r2SCAN+rVV10 run on amorphous WO3 with 4.1 OH per nm² (a model of tungsten's native oxide), pyridine adsorbed, 1.46 nm² cell (remark: one patch of a glass that a learned potential made) finished: shortest adsorbate–surface N–W distance (N of the adsorbate, W of the surface) = 2.36 Å, total Bader charge of the adsorbed molecule = 0.14 e